Calculated properties

InGaZnO4 with an amorphous structure, O atom (bonded to 1 In, 2 Ga and 1 Zn; 3.33 Å from the defect) at an O vacancy holding one H (charge -1; as H on metal; the missing O was bonded to 2 In, 1 Ga and 1 Zn; nearest metals In at 1.6 Å, In at 2.0 Å, Zn at 2.2 Å, Ga at 3.3 Å and Ga at 3.4 Å) | LAK on r²SCAN geometries (remark: such values missed their lab check; a learned potential made the glass; metals trap two of the electrons, and in HSE06 such forms are almost never as stable as charge +1) | oxygen-17 quadrupolar coupling C_Q 3.02 MHz